First-principles data

When NiCrP(001) surface in Pnma, #62 (film 6.7 angstroms in thickness) is calculated with r2SCAN (remark: not the ground state; doubtful), the surface formation energy is 1.87 J m-2.

We ran BEEF-vdW on Pt$_{5}$Co$_{3}$(110) surface in P4/mmm, #123 (film 7.6 angstroms in thickness) (remark: doubtful: it includes the strain energy of another functional's geometry) and found that its surface formation energy is 2.07 J m-2.

We ran HLE17 on Hg$_{3}$CdS$_{4}$ in Pmn2$_{1}$, #31 and found that its calculated widest band gap in the vicinity of the Fermi level is 0.843 eV and its calculated energy separation between the highest filled and lowest empty states is 0.843 eV.

When a germanium-on-indium substitution in InY$_{4}$S$_{2}$ in P2$_{1}$/m, #11 (1 in every 4 substituted) is calculated with r²SCAN-L, the near-Fermi-level density of states (DOS, window half-width ≈ 0.4 eV) is 0.632 states/eV per atom.

We ran PBEsol on YBa$_{2}$S$_{3}$(010) surface in C2/m, #12 (film 6.3 angstroms in thickness) and found that its near-Fermi-level density of states (DOS, window half-width ≈ 0.2 eV) is 0.379 states/eV per atom.

When a neutral zirconium-on-hafnium antisite defect in MoZr$_{2}$HfC$_{4}$ in R3m, #160 (cell size N$_{atoms}$ = 32) is calculated with PBEsol (remark: doubtful: the cells may differ in a second way, such as a distortion that only some of them made, so their differences needn't come from the stated change), the near-Fermi-level density of states (DOS, window half-width ≈ 0.4 eV) is 0.266 states/eV per atom.

When the neutral cobalt vacancy (site 3 of 4) in Co$_{2}$GeSi in R3, #146 (pure-element reservoirs, 32-atom supercell) is calculated with r²SCAN+rVV10 (remark: doubtful: the cells may be in different spin or electronic states, so their differences needn't come from the stated change), the defect formation energy is 0.96 eV.

We ran PBEsol on potassium sodium niobate in P4/mmm, #123 and found that its cell volume per atom is 12.5 Å^3/atom.